With RPBE on rescaled r2SCAN geometries, we obtain for an isolated 1.16 nm thick (0001) slab of titanium (No. 194) (5 atomic layers) (remark: not checked against measurements) an energy ΔE above the bulk crystalline phase (T = 0 K) of 0.340 eV/atom and a surface excess energy based on nominal area at 0 K of 1.79 J/m².
Calculations on an isolated 0.83 nm thick (101) slab of zirconium trialuminide (No. 139) (D023 structure, 17 atomic layers, both faces Al-terminated and cut 0.49 Å above the next Al layer) with PBEsol on rescaled r2SCAN geometries (remark: not checked against measurements) yield an energy per atom relative to the bulk crystal at 0 K (excess atoms referenced to Al metal) of 0.505 eV/atom and an excess energy per unit nominal surface area at 0 K with metallic aluminum as the reference for surplus atoms of 1.95 J/m².
With PBEsol on rescaled r2SCAN geometries, we obtain for an isolated [100] wire in vacuum, 1.86 nm in diameter, of tantalum arsenide (No. 109) (54 atoms per repeat, as Ta27As27) (remark: not checked against measurements; partly reconstructed from the ideal cut) an energy ΔE above the bulk crystalline phase (T = 0 K) of 0.563 eV/atom and a surface excess energy based on nominal area at 0 K of 2.45 J/m².
Calculations on an isolated 0.92 nm thick (010) slab of dinickel silicide (No. 62) (5 atomic layers) with PBEsol on rescaled r2SCAN geometries (remark: not checked against measurements) yield an energy ΔE above the bulk crystalline phase (T = 0 K) of 0.328 eV/atom and a surface excess energy based on nominal area at 0 K of 2.29 J/m².